arsenic dopant at void site 2, surrounded by 3 Ti and 7 Si atoms, in an amorphous Ti₀.₅₀Si₀.₅₀ contact layer on silicon (wide sample 2) | r2SCAN (VASP, relaxed) | ΔE_seg (bulk reference): -0.957 eV | change in electron barrier height (ΔΦB,n): 0.0362 eV | excess volume introduced by the dopant: 3.92 Å^3
Se-on-Si defect in atomic layer 1 (site 1, next to 4 Si atoms) of the Si/amorphous Ti₀.₅₀Si₀.₅₀ junction, sample 19 | HSE06 + spin-orbit coupling | ΔE_seg (bulk reference): -1.34 eV | change in electron barrier height (ΔΦB,n): -0.153 eV
B replacing Ge at site 1 of an amorphous Ti₀.₅₀(Si,Ge)0.50 film in contact with Si₀.₅Ge₀.₅ (sample 1, coordination: 1 Ti, 3 Ge, 1 Si) | PET-MAD (a learned potential, unrelaxed) | ΔE_seg (bulk reference): -0.0986 eV
Se replacing Ge at site 3 of an amorphous Ti₀.₅₀(Si,Ge)0.50 film in contact with Si₀.₅Ge₀.₅ (sample 23, coordination: 2 Ti, 2 Ge, 1 Si) | PET-MAD (a learned potential, unrelaxed) | ΔE_seg (bulk reference): -1.78 eV